DFT results

At the HSE06 level, rhombohedral Cd3MgS2Se2 [R3m] ((0001)-plane biaxial strain: +2%) shows a lattice constant a of 3.977 angstrom, a lattice parameter c of 37.64 angstrom, a D_calc of 5.639 g cm⁻³, an average nearest-neighbor distance of 2.758 angstrom, a shortest Mg–neighbor distance in the first coordination shell of 2.683 angstrom and a distance from magnesium to the furthest atom in its first coordination sphere of 2.769 angstrom. According to DSH, Al2MgO4 spinel [Fd-3m] (-0.75% uniaxial strain parallel to [111]) has a calculated band gap E_g of 9.04 eV. According to HSE06+BSE, monoclinic C3H9ISn [P2_1/m] has a binding energy of the lowest zero-momentum exciton of 1.448 eV and a refractive index at λ = 589 nm from the Bethe–Salpeter equation of 1.930. According to PBEsol, tetragonal CoTi2 [I4/mmm] (remark: doubtful) has a net magnetization of 0.07 μ_B/atom.